Simulation summary

GaAs(110) surface without adsorbates, reaction SiH4(g) → SiH3* + H* (dissociative adsorption; SiH3 goes to the As atom and H to the Ga atom) at two top atoms that face each other across a trough (bare Ga and bare As), lateral cell area of 1.35 nm² by transition-state theory on HSE06-D3(BJ)//r2SCAN+rVV10 (remark: r2SCAN+rVV10 missed its lab check on barriers) -> log10 of the gas-surface reaction rate in s⁻¹ per free site at a reactant gas pressure of 1 Torr and 400 °C 1.5, log10 of the gas-surface reaction rate in s⁻¹ per free site at a reactant gas pressure of 1 Torr and 550 °C 1.6, log10 of the gas-surface reaction rate in s⁻¹ per free site at a reactant gas pressure of 1 Torr and 700 °C 1.7, log₁₀ of the first-order rate constant for reaction from the adsorbed state, in s⁻¹, at 400 °C 7.6, log₁₀ of the first-order rate constant for reaction from the adsorbed state, in s⁻¹, at 550 °C 8.2, log₁₀ of the first-order rate constant for reaction from the adsorbed state, in s⁻¹, at 700 °C 8.6
hafnon (HfSiO4), vacancy on the oxygen sublattice neighboring chlorine on the oxygen site, lowest-energy state along the hop path by HSE (remark: not checked against measurements) -> V_rel (q = +1, E_F = VBM) 5.8 Å³, V_rel (q = +1, E_F = CBM) 9.7 Å³
elementary step Hf(NH3)Br2* → Hf(NH3)Br* + Br* at the Hf/N-terminated (100) surface of HfN by rev-vdW-DF2 -> breaking Hf-Br bond distance at the TS 3.78 Å, magnitude of the TS imaginary frequency with the slab atoms held fixed 35 cm^-1, net Bader charge of the adsorbate at the transition state -0.50 e, ZPE correction to the forward barrier -0.02 eV
As2Se3 [C2/m], Li on As's site, on the 4i site with 6 Se neighbours at a mean 2.68 Å by HSE -> minimum Li–Se interatomic distance in charge state 0 2.60 Å, Li dopant offset from the lattice site at q = 0 0.37 Å, minimum Li–Se interatomic distance in charge state -2 2.61 Å, Li dopant offset from the lattice site at q = -2 0.08 Å